crystal; space group; system; functional; remark; result; experiment
orthorhombic Ba₄CaCuSi₈B₄O₂₈; Fmm2, no. 42; -; DFT (r2SCAN); the magnetic order is undecided; net spin moment 0.0 μB/atom; -
MgGa2SnN4; Pc; (010) surface; r2SCAN+rVV10; -; "depth of the valence band maximum below the vacuum level in semilocal DFT 5.48 eV; semilocal EA 3.70 eV"; -
orthorhombic CuHg₂AlTe₄; Pmn2₁, no. 31; -; HSE06+D3; -; net spin moment 0.0 μB/atom; -
monoclinic Ba₂TmCl₇; P2₁/c, no. 14; -; r2SCAN+rVV10; -; "elongation of the equilibrium crystal shape 1.02; flatness of the equilibrium crystal habit 1.132; Wulff area fraction of the main facet family 42 %; weighted surface energy of the Wulff shape 0.36 J/m2; formation energy of a 5-nanometer particle -2.831 eV atom⁻¹; sphericity of the equilibrium crystal shape 0.88"; -
orthorhombic Y₃Ni₂Ga₉ (130); Immm, no. 71; non-spin-polarized; DFT (r2SCAN); -; work function φ 4.1 eV; -
HP-bismuth(III) oxide; -; -; hybrid DFT (HSE06); -; "theoretical direct band gap 2.58 eV; bandgap calculated with spin–orbit coupling (SOC) 2.45 eV"; "Bi2O3 (tetragonal): band gap 2.78 eV; Bi2O3 (β, tetragonal, P-421c): band gap 2.58 eV"
rhombohedral Mg₃In₂Se₆; R3̄m, no. 166; neutral magnesium vacancy (VMg); r2SCAN+rVV10; -; net magnetic moment of the vacancy supercell relative to the pristine supercell 0.00 μ_B; -
monoclinic Bi₄P₃Te (101̄); Pm, no. 6; -; DFT (r2SCAN); -; surface energy γ 0.2 J/m2; -
NbCo2B4; Immm; -; DFT (r2SCAN); -; K_0 304 GPa; -
Sr2TaVO6; I4/m; -; DFT (r2SCAN); -; net spin moment 0.0 μB/atom; -
monoclinic GeSi₂O₆; C2, no. 5; -; r2SCAN, with faces that a learned potential relaxed and DFT didn't; -; formation energy of a 5 nm nanoparticle from MLIP-relaxed slabs (no DFT relaxation) -2.431 eV atom⁻¹; -
trigonal HgCd₂Te₃; P3m1, no. 156; -; r2SCAN+rVV10; -; volume per atom 35 Å³ per atom; -